DFT results

formula	space group	case	theory	calculated energy of the lowest unoccupied state relative to the highest occupied state [eV]
In2Ga2AsSb3	No. 38	Sn-on-Ga substitution (Sn_{Ga}) (next to 4 Sb), with 25% tin	PBEsol	0.000